According to r²SCAN + T-matrix and Boltzmann transport, the point defect As_i in ZnInGaO4 (space group R3m, rhombohedral) (modeled as ordered, 1 x 10^20 defects per cm^3 of charge +3, ignoring phonon scattering by free carriers, mean over all directions) (remark: this method missed its lab check on dopants that give free carriers; the defect's scattering is probably a little low; the real, disordered material conducts heat much less well; probably a little high, from the phonon mesh; rough, as an atom is too loosely held to be harmonic) has a relative reduction in κph (300 K) of 50 % and a thermal resistivity increment ΔW (300 K) of 42 m K/kW.

According to HSE06 on r²SCAN geometries, an O atom (bonded to 2 In, 1 Ga and 1 Zn; 2.86 Å from the defect) at an O vacancy (charge +2; the missing O was bonded to 2 In and 2 Zn; nearest metals Zn at 2.3 Å, In at 2.3 Å, In at 2.4 Å, Zn at 2.9 Å and Zn at 3.2 Å) in amorphous oxide with a metal composition of In:Ga:Zn = 1:1:2 (remark: such values missed their lab check; a learned potential made the glass; includes a lasting rearrangement of the glass) has a ¹⁷O quadrupole coupling constant (C_Q) of 2.66 MHz.

At the r2SCAN meta-GGA level, a Zn atom (bonded to 4 O; 2.45 Å from the defect) at an O vacancy (charge +2; the missing O was bonded to 1 In and 3 Zn; nearest metals Zn at 1.9 Å, Zn at 2.4 Å, Zn at 2.4 Å, In at 2.6 Å and Zn at 3.1 Å) in amorphous oxide with a metal composition of In:Ga:Zn = 2:1:2 (remark: such values missed their lab check; a learned potential made the glass) shows a C_Q(⁶⁷Zn) of -19.8 MHz and an EFG asymmetry parameter η of 0.69.

According to r²SCAN+rVV10, one triplet O2 molecule in TiO2 in the amorphous state (at one cell's bottleneck, in a ring of 5 Ti and 5 O atoms, centred 1.63 Å from the nearest atom of the undisturbed glass, closest contact O to O 2.26 Å, at the transition state) (remark: a learned potential made the glass; bonds of the glass change; the search can miss sites where the gas takes an electron or reacts) has a highest harmonic frequency of the guest (host atoms fixed) of 1380 cm-1, a 2nd highest harmonic frequency from the guest-only partial Hessian of 360 cm-1, a 3rd highest guest harmonic frequency in the frozen-host approximation of 270 cm-1, a harmonic vibrational frequency of the guest's 4th highest mode with the glass atoms frozen of 250 cm-1 and a harmonic vibrational frequency of the guest's 5th highest mode with the glass atoms frozen of 220 cm-1.

At the r²SCAN ΔSCF on HSE06 geometries level, an O atom (bonded to 1 O at 1.42 Å and 2 In at 2.20 to 2.22 Å; 3.6 Å from the defect's centre; 3.1 Å into the amorphous In2O3 from the interface) at an In vacancy with added 3 H (charge +6; 3.0 Å into the amorphous In2O3 from the interface) in a stack of bilayer of a-HfO2 on top of a-In2O3 (remark: atoms' shifts narrowly missed their lab check; one small model of the interface; includes a wider rearrangement of the stack; an unsure alignment) shows an O 1s core-level shift relative to the same atom in the defect-free structure of 3.52 eV.

At the HSE06 on r²SCAN geometries level, an O atom (bonded to 2 Ga and 1 Zn; 3.58 Å from the defect) at an O vacancy (charge +2; the missing O was bonded to 2 Ga and 1 Zn; nearest metals Ga at 1.6 Å, Ga at 2.0 Å, Zn at 2.0 Å, Zn at 3.0 Å and Zn at 3.4 Å) in amorphous Ga-Zn oxide (Ga:Zn = 1:1) (remark: such values missed their lab check; a learned potential made the glass; includes a lasting rearrangement of the glass) shows a ¹⁷O quadrupole coupling constant (C_Q) of 5.73 MHz.

According to binary-encounter-Bethe (BEB) theory on Hartree-Fock orbitals with an ωB97M-V threshold, gaseous NbCl5(NMe3) (name: pentachloro(trimethylamine)niobium) (remark: not checked against measurements) has a total cross section for ionization by electron impact at 12 eV of 0.199 Å², a total cross section for ionization by electron impact at 15 eV of 2.55 Å², a total cross section for ionization by electron impact at 20 eV of 9.18 Å², a total cross section for ionization by electron impact at 30 eV of 18.6 Å², a total cross section for ionization by electron impact at 50 eV of 26.6 Å² and a total cross section for ionization by electron impact at 70 eV of 28.4 Å².

According to r²SCAN+rVV10 on r²SCAN geometries, (110) cleavage of VC (space group Fm-3m, cubic) (cleaved between atomic layers 1.47 Å apart, each surface terminated by both V and C) (remark: not checked against measurements; r2SCAN probably overstates the clean faces' magnetism; the slab has begun to turn into another phase) has a relaxed work of separation W_sep in the 1×1 surface cell (both surfaces combined) of 7.15 J m⁻² and a rigid decohesion energy (sum over both surfaces, no relaxation) of 8.15 J m⁻².

At the rev-vdW-DF2 on r²SCAN+rVV10 geometries level, the reaction Si-H + NH3 → Si-NH2 + H2 of one molecule with one Si-H bond in hydrogenated amorphous silicon, with 10% H (modelled as H12Si108) (at one 1.5 Å bond picked as typical, with the attacked Si bonded to H at 1.50, Si at 2.33, Si at 2.35 and Si at 2.48 Å, and the leaving H to 1 Si) (remark: barely checked against measurements; a learned potential made the glass; other bonds change too; probably about 0.2 eV too low, to judge by coupled cluster on molecules; the highest of 2 saddles; the molecule is no longer intact at the start) shows an E_act with respect to the molecule's most favorable state next to the bond of 0.50 eV.

According to r2SCAN meta-GGA, the (111)-oriented rocksalt-TaN/fcc-Cu heterointerface with N termination on the TaN side (stack order bottom → top, 9:13 coincidence-lattice match, strained by at most 1.2%, twist angle 14° between consecutive crystals' close-packed rows) (remark: an idealized interface; a layer is distorted or partly rebuilt) has a net areal charge density σ_Bader of the lower TaN of 2.0 e/nm² and a net sheet charge density of the upper Cu (Bader partitioning) of -2.0 e/nm².

At the PW6B95-D3(BJ)//ωB97X-D3(BJ) level, the gas-phase protolysis Ru(MeCp)2 + HCOOH → Ru(HCOO)(MeCp) + MeCpH (MeCpH: 1-methylcyclopentadiene) (remark: the same calculation in ωB97M-V missed its lab check on activation energies; the saddle lies below the separated products) shows an enthalpic barrier at 298 K from infinitely separated reactants along the singlet reaction path of 170.8 kJ/mol.

According to r²SCAN+rVV10, an N atom (in C3H8N; bonded to 2 C, and to Ti of the surface) of the adsorbed product of the step Zr(NEtMe)4 → Zr(NEtMe)3* + NEtMe* on bare TiN (100) substrate (adsorption density 0.86 nm⁻²) (remark: the product may have lower forms) has a d_N-C of 1.44 angstrom, a N(adsorbate)-Ti(surface) bond distance of 1.98 angstrom and a vertical position with respect to the top non-H surface atom prior to adsorption of 2.1 angstrom.

At the ωB97M-V/C-PCM//B3LYP-D4 level, HF attack on an Y(OH)F(H2O)-OY(OH)2(H2O) cluster representing Y2O3 with Y–O bond rupture in aqueous medium (3 additional explicit H₂O, etchant at 1 mol L⁻¹, path starting with binding of the new group at the metal center) (remark: this method missed its lab check; the change with temperature is unreliable; the metal has fewer neighbors than in many solids, so may react far more easily than its film; the metal may hold too few waters; ωB97M-V's barriers on metals are below measured ones; forms with a further bridge, which can be much lower, were left out) shows a log10 of the pseudo-first-order Eyring rate constant per bond in s⁻¹ at 80 °C and 1 mol/L etchant of 5.5.

According to harmonic transition-state theory on RPBE//rev-vdW-DF2, the reaction Rh(EtCp)(chd)* → Rh(EtCp)* + chd* on Rh(100) (chd: 1,3-cyclohexadiene) (remark: the path may rise further; only an estimate, as no saddle converged; the reactant is unbound in this method, so this means little) has a log10 of the forward rate constant in s⁻¹ at 200 °C of 9.7, a log10 of the forward rate constant in s⁻¹ at 300 °C of 10.2 and a log10 of the forward rate constant in s⁻¹ at 400 °C of 10.5.

At the LAK ΔSCF on r²SCAN geometries level, an O atom (neighbours Ga at 1.89 Å (which has 4 O), Ga at 1.92 Å (4 O), Ga at 1.97 Å (5 O); 2.43 Å from the defect) at an O vacancy holding one H (charge +1; as H on metal; the missing O was bonded to 3 Ga; nearest metals Ga at 1.7 Å, Ga at 2.0 Å, Ga at 2.3 Å, Ga at 3.3 Å and In at 3.5 Å) in a-InGaO (In:Ga = 1:1) (remark: not checked against measurements; a learned potential made the glass; without the cell's charged background, about 0.2 eV higher per unit of positive charge) shows a XPS chemical shift ΔEb of the O 1s level relative to its mean in the defect-free film of 1.06 eV.

According to ωB97X-D3(BJ), the homogeneous gas-phase protolytic reaction between W(CH3O)2Br3 and CH3OH producing W(CH3O)3Br2 and HBr has a length of the newly formed W–O bond in the first product of 1.83 angstrom, a MBO(W–O) for the new bond in the first product of 1.22, a Hirshfeld partial charge on the W atom of the first product of 0.67 e, a newly formed H–Br bond distance in product 2 of 1.42 angstrom and a Mayer bond order (MBO) of the newly formed H–Br bond in the second product of 0.99.